At the r2SCAN level, MoN2Nb (P-3m1) shows a N(E) within ~0.2 eV of E_F of 0.374 states/eV per atom.

According to PET-OMat-S+D3(BJ) (machine-learned potential), AlI4Li (I41md) has a G_H of 4.78 GPa, a Young's modulus E in the Hill approximation of 12.58 GPa, a maximum zone-centre phonon frequency ω_max of the modelled cell of 396.0 cm^-1 and an energy relative to the ordered P-4m2 structure of -150.6 meV per atom.

According to PBE, CFe3Hg (Pm-3m) has a magnetic moment of 1.28 Bohr magnetons per atom.

According to r2SCAN, Ge2MoRu (P21) has an average volume per atom of 14.8 Å³/atom.

According to SevenNet-l3i5 (machine-learned potential), AlAs2Ti (P-4m2) (remark: without LO-TO splitting) has a highest optical phonon frequency at Γ of 279 cm^-1.

At the GFN1-xTB (tight binding) level, anatase TiO2 (I41/amd) (+2% biaxial strain in the (001) plane) shows a calculated direct gap E_g,dir of 1.714 eV. Experiment gives unstrained TiO2 (anatase, I41/amd) a smallest direct gap of 3.5 eV.

According to BLYP+D3, Mg2Cd2Zn3O7 (R3m) (-2.4% biaxial strain in the (0001) plane) (remark: doubtful: the gap is so narrow that the bands may be crossed or inverted) has a calculated bandgap energy of 0.10 eV.

At the WC level, CdKSb (P4/nmm) (+2% equibiaxial strain in (001)) shows an avg. in-plane stress (+ = tension) of 1.054 GPa.

According to PBE, O6PbSrTi2 (I-42m) (+2% [001] uniaxial strain) has an avg. transverse strain ε_T of -0.609 %.

According to optB88-vdW, rock-salt TiN (Fm-3m) has a N(E) within ~0.2 eV of E_F of 0.430 states/eV per atom, an avg. Fermi velocity v_F of 6.882 10⁵ m/s, a G_H of 186.6 GPa, a Young's modulus E in the Hill approximation of 458.0 GPa, a C11 of 582.0 GPa and a C12 of 128.5 GPa. As measured, it has a shear modulus of 210 GPa (polycrystal, 298 K), a Young's modulus of 450 GPa (298 K), a C11 of 625 GPa (cubic) and a C12 of 165 GPa (cubic).

According to LDA, OSn (Pmn21) (remark: doubtful: it includes the strain energy of another functional's geometry) has a ΔE relative to Cmc21 of -37.51 meV per atom.

At the PBEsol level, K2O6SbTa (P4/mmm) shows an E_form of -2.20 eV atom⁻¹.

At the PBE level, GaInN4Sc2 (Pmm2) (+0.5% equibiaxial strain in (001)) shows a m_e* of 0.39 m₀.

At the PBE+U level, Ba4VRe2O12 (R-3m) shows an average volume per atom of 14.1 Å³/atom.

At the r2SCAN level, AsBa2LaO6 (Fm-3m) shows a calculated bandgap energy of 4.31 eV.

At the PBEsol0 level, AlN2Sc (P3m1) shows a calculated direct gap E_g,dir of 5.289 eV.

According to PBEsol, Mg3P2 (P-3m1) has a θ_D from elastic constants of 445.5 K.

At the r2SCAN+rVV10 level, an isolated sheet of Nb2PdTe6 shows a N(E) within ~0.2 eV of E_F of 0.268 states/eV per atom.

At the MACE-MPA-0 (machine-learned potential) level, rock salt PbTe (Fm-3m) shows a longitudinal sound speed in the polycrystalline material of 2.891 km s⁻¹, an aggregate shear-wave velocity V_S of 1.610 km s⁻¹ and a θ_D from elastic constants of 162.6 K. When it is measured, the longitudinal speed of sound is 2807 m/s, the transverse speed of sound is 1610 m/s, or 1.61 km/s (rock-salt, ultrasonic) and the Debye temperature is 127 K (NaCl type, 298 K, diffraction, X-ray Debye-Waller factors).

According to PBE+D3(BJ), Al4Se3S (P3m1) (-0.8% biaxial strain in the (0001) plane) has an average volume per atom of 23.4 Å³/atom.

According to EAM (force field), Fe2Ni5Pt (Pmmm) has an average volume per atom of 11.3 Å³/atom.

At the PBE level, BrClCsTl (P4mm) shows an average volume per atom of 43.0 Å³/atom.

At the PBEsol level, BrCl5Cs2Pb2 (Cmmm) shows an average volume per atom of 36.2 Å³/atom.

At the r2SCAN level, WO3 (Cmcm) (+3% shear strain between [001] and [100]) shows a m_e* of 0.38 m₀. In the lab, unstrained WO3 (P21/c) shows an electron mass of 0.9 m_e (298 K, approximate value).

At the rVV10 level, Mo3Se2Te6W (Imm2) ([001]–[100] shear strain: +1.5%) (remark: doubtful: the k-points may have missed a band edge, or a crossing of bands) shows a calculated direct gap E_g,dir of 0.730 eV.

According to PBEsol, CrHfN3Zr (P3m1) has a crystallographic density D_x of 9.587 g/cm³, a ⟨d_NN⟩ of 2.159 Å, a lattice constant a of 3.147 Å, a unit-cell edge length c of 7.347 Å and a ⟨d⟩ from the Zr site to its 6 NNs of 2.264 Å.

At the SevenNet-l3i5+D3(BJ) (machine-learned potential) level, SnSiO4 (P21) shows an E_form of -2.09 eV atom⁻¹.

According to rigid-ion Morse (force field), BaGeSi3O9 (P-6c2) has a C44 of 43.99 GPa, a ν_VRH of 0.289, a longitudinal sound speed in the polycrystalline material of 7.108 km s⁻¹, an aggregate shear-wave velocity V_S of 3.875 km s⁻¹ and a θ_D from elastic constants of 542.2 K.

According to PBEsol, Cd5ZnS6 (R3) has a lattice constant a of 7.047 Å, a unit-cell edge length c of 19.90 Å, a crystallographic density D_x of 4.772 g/cm³, a ⟨d_NN⟩ of 2.439 Å, a shortest center-to-vertex distance in the Zn coordination polyhedron of 2.343 Å and a largest Zn–ligand distance in the first coordination shell of 2.349 Å.

According to PBE, Ni2V (I4/mmm) (keeping the TaNi2 lattice) has a ⟨d_NN⟩ of 2.565 Å and a ⟨d⟩ from the V site to its 10 NNs of 2.601 Å.

At the PBEsol level, GaInN2 (Cm) (+1.5% [001] uniaxial strain) shows a m_e* of 0.06 m₀.

According to PBE+U, CCu4Eu4Pd8 (P4/mmm) has a magnetic moment of 1.65 Bohr magnetons per atom.